r2SCAN meta-GGA run on hydrogen interstitial defect in a-In-Zn-O, In/Zn = 1/3, charge +1, as a hydroxyl whose O is bonded to Zn at 2.09 Å, In at 2.19 Å, In at 2.34 Å, with the next O 1.91 Å from H (remark: a learned potential made the glass; this method's wavenumbers just missed their lab check) finished: O-H stretching vibration wavenumber without anharmonic correction = 3336 1/cm, R_O-H = 0.986 Å, H Bader charge = 0.60 e
r2SCAN meta-GGA run on hydrogen interstitial defect in a-In-Ga-O, In/Ga = 1/2, charge +1, as a hydroxyl whose O is bonded to Ga at 1.90 Å, Ga at 2.15 Å, In at 2.59 Å, with the next O 1.7 Å from H (remark: a learned potential made the glass; this method's wavenumbers just missed their lab check) finished: O-H stretching vibration wavenumber without anharmonic correction = 3292 1/cm, R_O-H = 0.986 Å, H Bader charge = 0.62 e
r2SCAN meta-GGA run on hydrogen interstitial defect in a-In-Zn-O, In/Zn = 2/1, charge +1, as a hydroxyl whose O is bonded to Zn at 2.08 Å, In at 2.24 Å, In at 2.25 Å, with the next O 1.65 Å from H (remark: a learned potential made the glass; this method's wavenumbers just missed their lab check) finished: O-H stretching vibration wavenumber without anharmonic correction = 2881 1/cm, R_O-H = 1.008 Å, H Bader charge = 0.62 e
r2SCAN meta-GGA run on hydrogen interstitial defect in a-In-Zn-O, In/Zn = 1/5, charge +1, as a hydroxyl whose O is bonded to Zn at 2.06 Å, Zn at 2.07 Å, Zn at 2.09 Å, with the next O 2.47 Å from H (remark: a learned potential made the glass; this method's wavenumbers just missed their lab check) finished: O-H stretching vibration wavenumber without anharmonic correction = 3668 1/cm, R_O-H = 0.970 Å, H Bader charge = 0.56 e
r2SCAN meta-GGA run on hydrogen interstitial defect in a-In-Sn-O, In/Sn = 9/1, charge +1, as a hydroxyl whose O is bonded to In at 2.24 Å, Sn at 2.29 Å, In at 2.47 Å, with the next O 2.29 Å from H (remark: a learned potential made the glass; this method's wavenumbers just missed their lab check) finished: O-H stretching vibration wavenumber without anharmonic correction = 3583 1/cm, R_O-H = 0.976 Å, H Bader charge = 0.59 e
r2SCAN meta-GGA run on hydrogen interstitial defect in a-In-Ga-O, In/Ga = 1/1, charge -1, as a hydroxyl whose O is bonded to In at 2.31 Å, In at 2.35 Å, with the next O 2.47 Å from H (remark: a learned potential made the glass; this method's wavenumbers just missed their lab check) finished: O-H stretching vibration wavenumber without anharmonic correction = 3701 1/cm, R_O-H = 0.969 Å, H Bader charge = 0.56 e
r2SCAN meta-GGA run on H interstitial in amorphous In-Ga-Zn-O (In:Ga:Zn = 2:2:1), charge +1, as a hydroxyl whose O is bonded to In at 2.17 Å, In at 2.24 Å, In at 2.28 Å, with the next O 1.71 Å from H (remark: a learned potential made the glass; this method's wavenumbers just missed their lab check) finished: O-H stretching vibration wavenumber without anharmonic correction = 3266 1/cm, R_O-H = 0.988 Å, H Bader charge = 0.60 e
r2SCAN meta-GGA run on hydrogen interstitial defect in a-In-Ga-O, In/Ga = 2/1, charge +1, as a hydroxyl whose O is bonded to Ga at 1.86 Å, In at 2.16 Å, with the next O 1.51 Å from H (remark: a learned potential made the glass; this method's wavenumbers just missed their lab check) finished: O-H stretching vibration wavenumber without anharmonic correction = 2578 1/cm, R_O-H = 1.026 Å, H Bader charge = 0.63 e
r2SCAN meta-GGA run on H interstitial in amorphous In-Ga-Zn-O (In:Ga:Zn = 1:1:2), charge +1, as a hydroxyl whose O is bonded to In at 2.17 Å, Zn at 2.26 Å, In at 2.27 Å, with the next O 2.19 Å from H (remark: a learned potential made the glass; this method's wavenumbers just missed their lab check) finished: O-H stretching vibration wavenumber without anharmonic correction = 3635 1/cm, R_O-H = 0.971 Å, H Bader charge = 0.56 e
r2SCAN meta-GGA run on interstitial H in amorphous InGaZnO4 of low density (5.53 g/cm³), charge +1, as a hydroxyl whose O is bonded to In at 2.19 Å, In at 2.20 Å, with the next O 2.54 Å from H (remark: a learned potential made the glass; this method's wavenumbers just missed their lab check) finished: O-H stretching vibration wavenumber without anharmonic correction = 3772 1/cm, R_O-H = 0.965 Å, H Bader charge = 0.58 e
r2SCAN meta-GGA run on H interstitial in amorphous In-Ga-Zn-O (In:Ga:Zn = 5:1:3), charge +1, as a hydroxyl whose O is bonded to Zn at 2.01 Å, In at 2.11 Å, with the next O 1.82 Å from H (remark: a learned potential made the glass; this method's wavenumbers just missed their lab check) finished: O-H stretching vibration wavenumber without anharmonic correction = 3374 1/cm, R_O-H = 0.983 Å, H Bader charge = 0.61 e
r2SCAN meta-GGA run on interstitial H in amorphous In-Ga oxide (In:Ga = 1:5), charge +1, as a hydroxyl whose O is bonded to Ga at 1.85 Å, In at 2.12 Å, with the next O 1.54 Å from H (remark: a learned potential made the glass; this method's wavenumbers just missed their lab check) finished: O-H stretching vibration wavenumber without anharmonic correction = 2652 1/cm, R_O-H = 1.019 Å, H Bader charge = 0.63 e